Calculated properties

Nb_Ge-doped rutile-type GeO2 (P42/mnm) at 2.08% Ge-site occupancy (7.5×10^20 cm^-3), without spin-orbit coupling, periodic arrangement of neutral dopant atoms, undoped bulk r2SCAN cell dimensions by LAK on r2SCAN geometries (remark: not checked against measurements) => average energy of the next-to-lowest majority-spin Nb d band within the conduction band, from the valence band edge 4.37 eV, second-lowest majority-spin Nb d conduction-band level bottom above the VBM 4.35 eV, upper edge of the second-lowest majority-spin Nb d resonance in the conduction band relative to the VBM 4.38 eV, filling of the second-lowest majority-spin Nb d level in the conduction band 0.0 %, fraction on the niobium atom of the second-lowest majority-spin Nb d level in the conduction band 75 %